Computed values

Q: What does DFT-LDA give for RbCuAlN2 (P-4m2) (+1% biaxial strain in the (001) plane, other dimensions held)?
A: The DOS within ~0.2 eV of EF is 0.379 states/eV per atom, the spin polarisation in the vicinity of the Fermi level is 35.41 % and the max. atomic spin moment ms is 0.306 μ_B.

Q: What does DFT (r2SCAN) give for TiRuNiAl (P4mm)?
A: The DOS within ~0.2 eV of EF is 0.327 states/eV per atom and the average Fermi velocity is 4.293 10⁵ m/s.

Task: estimate the PW91 result for a 2D slab of SnSeTe.
Answer: DOS within ~0.2 eV of EF 0.731 states/eV per atom

Q: What does DFT (r2SCAN) give for WS3 (Pm-3m)?
A: The DOS within ~0.2 eV of EF is 0.624 states/eV per atom and the average Fermi velocity is 5.256 10⁵ m/s.

Q: What does DFT (PBE) give for CrB-type CuZr?
A: The DOS within ~0.2 eV of EF is 0.931 states/eV per atom and the average Fermi velocity is 2.433 10⁵ m/s.

Task: estimate the DFT (PBE) result for TiTaMo2 (Fm-3m).
Answer: DOS within ~0.2 eV of EF 1.218 states/eV per atom, average Fermi velocity 4.855 10⁵ m/s, Voigt–Reuss–Hill shear modulus 45.23 GPa, Hill-averaged Young's modulus 126.2 GPa, C11 283.4 GPa and C12 157.6 GPa

Task: estimate the DFT (PBEsol) result for a 2D slab of Nb3S4Se2.
Answer: DOS within ~0.2 eV of EF 0.777 states/eV per atom

Task: estimate the RPBE result for MnNiP (P-62m).
Answer: DOS within ~0.2 eV of EF 0.671 states/eV per atom, spin polarisation in the vicinity of the Fermi level -43.52 % and max. atomic spin moment ms 2.459 μ_B

Q: What does DFT (PBE) give for LaAg2In (Fm-3m) (+2.25% biaxial strain in the (110) plane, other dimensions held)?
A: The DOS within ~0.2 eV of EF is 0.434 states/eV per atom, the average Fermi velocity is 5.901 10⁵ m/s, the strain energy Es is 9.803 meV per atom and the mean in-plane stress σ∥ (positive = tensile) is 2.771 GPa.

Q: What does DFT (PBE) give for MoN (P63/mmc)?
A: The DOS within ~0.2 eV of EF is 0.382 states/eV per atom.

Task: estimate the DFT (PBE) result for Mg4OsN4 (P-43m) (remark: doubtful).
Answer: DOS within ~0.2 eV of EF 0.548 states/eV per atom

Task: estimate the r²SCAN+SOC result for IrRhAl6 (P-6m2).
Answer: DOS within ~0.2 eV of EF 0.256 states/eV per atom

Task: estimate the WC result for a sheet of TaWTe4.
Answer: DOS within ~0.2 eV of EF 0.667 states/eV per atom

Q: What does DFT (r2SCAN) give for InAlPSb (P3m1) (-2% biaxial strain in the (11-20) plane)?
A: The DOS within ~0.2 eV of EF is 0.041 states/eV per atom.

Q: What does rSCAN give for SiC (P-6m2)?
A: The DOS within ~0.2 eV of EF is 0.272 states/eV per atom and the average Fermi velocity is 11.17 10⁵ m/s.

Q: What does DFT (PBEsol) give for Si4C (C2/m) (at 6 GPa)?
A: The DOS within ~0.2 eV of EF is 0.098 states/eV per atom.